formula & theory & remark & result \\
\hline
amorphous Ge49Se28Te23 & r²SCAN with HSE06's shift & a learned potential made the glass & refractive index (1550 nm) 4.147 \\
amorphous Sn54Ga23In14Zn9 oxide & r2SCAN & a learned potential made the glass & static relative permittivity 14.8 \\
amorphous silicon yttrium aluminum oxynitride (Y/(Si+Y+Al) = 0.34, Al/(Si+Y+Al) = 0.2, N/(N+O) = 0.27) & a learned potential & - & mass density (ρ) 3.698 g/cm^3; atomic density 77.96 atoms/nm³; coordination number averaged over all cations 4.903 \\
amorphous Se$_{0.39}$Ge$_{0.27}$Te$_{0.24}$As$_{0.1}$ & r²SCAN with HSE06's shift & a learned potential made the glass & refractive index (1550 nm) 3.104 \\
amorphous Al$_{0.64}$Mg$_{0.36}$O$_{1.32}$ & r2SCAN & a learned potential made the glass & static relative permittivity 8.87 \\
amorphous Ge$_{0.4}$Se$_{0.204}$S$_{0.196}$Sb$_{0.14}$Si$_{0.06}$ & HSE06 & a learned potential made the glass & calculated energy gap excluding band tails 1.54 eV \\
amorphous hafnium yttrium oxynitride (Y/(Hf+Y) = 0.47, N/(N+O) = 0.22) & r²SCAN+rVV10 & a learned potential made the glass & mass density (ρ) 7.553 g/cm^3; elastic modulus 129 GPa; average number of nearest neighbors per cation 6.05; mean bond length ⟨d⟩ 2.211 Å; formation energy per atom -3.30 eV per atom \\
amorphous Si42Al34Sr24 oxide & r2SCAN & a learned potential made the glass & static relative permittivity 7.21 \\